First-principles data

formula, case, functional, remark, result
reaction Ru(Me-amd)2(CO)2* → Ru(CH3NC(CH3)NCH2)(Me-amd)(CO)2* + H* on Ru(0001) precovered with 12.6 Si per nm², "1.59 nm² cell, Me-amd: N,N'-dimethylacetamidinate", harmonic transition-state theory on rev-vdW-DF2, "this method missed its lab check on clean surfaces' barriers; the surface itself rearranges; the layer rearranges into a higher form than its reference, and a lower one may exist; an adsorbed state may be short-lived; the layer has a lower arrangement that the search missed; the search may have missed a lower arrangement of the layer", "log₁₀(k_−1/s⁻¹), reverse step, per site with θ = 1 for each reacting adsorbate, T = 300 °C -9.7"
dissociation of adsorbed HCHO into adsorbed HCO and H on O-precovered Mo(110) (10.7 O atoms per nm²), 1.12 nm² cell, harmonic transition-state theory on optB88-vdW//rev-vdW-DF2, the same calculation in rev-vdW-DF2 missed its lab check on clean surfaces' barriers; the layer rearranges into a lower form than its reference; the layer has a lower arrangement that the search missed, "log₁₀(k_−1/s⁻¹), reverse step, per site with θ = 1 for each reacting adsorbate, T = 300 °C 4.4"
H transfer to the surface (SiH3CH3* → SiH2CH3* + H*) on the Si-terminated (112) slab of tetragonal MoSi2 with a preadsorbed I layer of 5.6 atoms nm⁻², 1.24 nm² cell, harmonic transition-state theory on optB88-vdW//rev-vdW-DF2, "the same calculation in rev-vdW-DF2 missed its lab check on clean surfaces' barriers; the layer rearranges into a higher form than its reference, and a lower one may exist; the surface itself rearranges; the barrier may be far too high, as the path may not begin at the reactant's lowest pose; the search may have missed a lower arrangement of the layer", "log₁₀(k_−1/s⁻¹), reverse step, per site with θ = 1 for each reacting adsorbate, T = 300 °C 6.9"
reaction Rh(EtCp)(cod)* → Rh(cyclo[CCH2CH2CHCHCH2CH2CH])(EtCp)* + H* on Rh(100), "cod: 1,5-cyclooctadiene", harmonic transition-state theory on r2SCAN+rVV10//rev-vdW-DF2, "the same calculation in rev-vdW-DF2 missed its lab check on barriers; an adsorbate's ring lies on the surface, and has nearly left its metal; the path may rise further; only an estimate, as no saddle converged; further bonds break past the saddle", "log₁₀(k_−1/s⁻¹), reverse step, per site with θ = 1 for each reacting adsorbate, T = 300 °C -11.8"
SiH2Cl2(a) → SiHCl2(a) + H(a) on Si-terminated Mo3Si(110) predosed to a coverage of 7.4 Br atoms/nm², 1.35 nm² cell, harmonic transition-state theory on RPBE//rev-vdW-DF2, "an adsorbed state may be short-lived; the saddle has no imaginary mode on a rigid slab; the layer rearranges into a higher form than its reference, and a lower one may exist", "log₁₀(k_−1/s⁻¹), reverse step, per site with θ = 1 for each reacting adsorbate, T = 300 °C 10.9"
conversion of adsorbed MoOCl4 and adsorbed SiI3 into adsorbed MoOCl3 and adsorbed SiClI3 on Si-terminated Mo5Si3(110), -, harmonic transition-state theory on rev-vdW-DF2, "this method missed its lab check on barriers; a bond is so stretched that an adsorbate may be little more than its pieces; a much lower path may exist; the path's real top is probably higher; only an estimate, as no saddle converged", "log₁₀(k_−1/s⁻¹), reverse step, per site with θ = 1 for each reacting adsorbate, T = 300 °C -18.4"
reaction CH3* → CH2* + H* on Si-terminated CoSi2(111) precovered with 5.4 CH3 per nm², 1.12 nm² cell, harmonic transition-state theory on rev-vdW-DF2, this method missed its lab check on clean surfaces' barriers; the surface itself rearranges; counts from the reactant's rearranged layer, "log₁₀(k_−1/s⁻¹), reverse step, per site with θ = 1 for each reacting adsorbate, T = 300 °C 8.5"
cleavage of Al(C2H5)I* into Al(C2H5)* + I* on a D0₂₃ ZrAl3(110) slab terminated by Al, -, harmonic transition-state theory on r2SCAN+rVV10//rev-vdW-DF2, the same calculation in rev-vdW-DF2 missed its lab check on barriers; no saddle was found on the path, "log₁₀(k_−1/s⁻¹), reverse step, per site with θ = 1 for each reacting adsorbate, T = 300 °C 11.3"
cleavage of SiH2I2* into SiH2I* + I* on a NiSi2(111) slab terminated by Si and pre-covered by 5.2 CH2CHCH2 per nm², 1.15 nm² cell, harmonic transition-state theory on RPBE//rev-vdW-DF2, "the surface itself rearranges; the layer has a lower arrangement that the search missed; the barrier may be too high, as the path starts above the reactants' lowest state; the layer rearranges into a higher form than its reference, and a lower one may exist; the search may have missed a lower arrangement of the layer; only an estimate, as no saddle converged", "log₁₀(k_−1/s⁻¹), reverse step, per site with θ = 1 for each reacting adsorbate, T = 300 °C -1.6"
"step SiHI2* → SiI2* + H* on F-precovered CsCl-type RuSi(110) (Ru/Si termination, 14.4 F nm⁻²)", 0.97 nm² cell, harmonic transition-state theory on RPBE//rev-vdW-DF2, "the surface itself rearranges; the layer rearranges into a lower form than its reference; an adsorbed state may be short-lived; the layer has a lower arrangement that the search missed; the search may have missed a lower arrangement of the layer; may include a further rebuilding of the surface; the layer is metastable; only an estimate, as no saddle converged; may be too fast, as any rise to the separated fragments isn't counted", "log₁₀(k_−1/s⁻¹), reverse step, per site with θ = 1 for each reacting adsorbate, T = 300 °C 6.1"
dissociation of SiH3CH3* into SiH2CH3* and H* on the Si-terminated C54 TiSi2(111) surface precovered with 17.6 Ti atoms/nm², 1.36 nm² cell, harmonic transition-state theory on r2SCAN+rVV10//rev-vdW-DF2, the same calculation in rev-vdW-DF2 missed its lab check on clean surfaces' barriers; may include the slab's own magnetism; the program warned about an electronic state; an adsorbed state may be short-lived, "log₁₀(k_−1/s⁻¹), reverse step, per site with θ = 1 for each reacting adsorbate, T = 300 °C 6.0"
the reaction HI* → H* + I* on Al/Rh-terminated RhAl(110) precovered with 4.9 I per nm², 1.01 nm² cell, harmonic transition-state theory on optB88-vdW//rev-vdW-DF2, "the same calculation in rev-vdW-DF2 missed its lab check on clean surfaces' barriers; a lower path, on which other bonds change too, may exist", "log₁₀(k_−1/s⁻¹), reverse step, per site with θ = 1 for each reacting adsorbate, T = 300 °C 1.2; log10 of the reactive uptake coefficient at 300 °C, excluding site blocking by the layer -2.3"
reaction SiH2I2* → SiH2I* + I* on Ni-terminated δ-Ni2Si(100) (axes b < a < c) precovered with 5.7 I per nm², 1.05 nm² cell, harmonic transition-state theory on RPBE//rev-vdW-DF2, "an adsorbed state may be short-lived; a lower path, on which other bonds change too, may exist", "log₁₀(k_−1/s⁻¹), reverse step, per site with θ = 1 for each reacting adsorbate, T = 300 °C 7.0"
reaction Ni(iPr-dad)* → Ni* + iPr-dad* on Ni/Si-terminated NiSi(111), "iPr-dad: 1,4-diisopropyl-1,4-diazabutadiene", harmonic transition-state theory on r2SCAN+rVV10//rev-vdW-DF2, the same calculation in rev-vdW-DF2 missed its lab check on barriers; the surface itself rearranges; the saddle has no imaginary mode on a rigid slab, "log₁₀(k_−1/s⁻¹), reverse step, per site with θ = 1 for each reacting adsorbate, T = 300 °C -1.4"
Al(CH3CH(CH2)CH3)(Cp)(ads) → Al(CH3CH(CH2)CH3)(ads) + Cp(ads) on NiAl(100) (Al termination), -, harmonic transition-state theory on rev-vdW-DF2, "this method missed its lab check on barriers; no saddle, as the path falls straight to the products", "log₁₀(k_−1/s⁻¹), reverse step, per site with θ = 1 for each reacting adsorbate, T = 300 °C 1.9"
WO(C6H6)* dissociation into WO* and C6H6* on W(110), -, harmonic transition-state theory on rev-vdW-DF2, this method missed its lab check on barriers, "log₁₀(k_−1/s⁻¹), reverse step, per site with θ = 1 for each reacting adsorbate, T = 300 °C 9.8"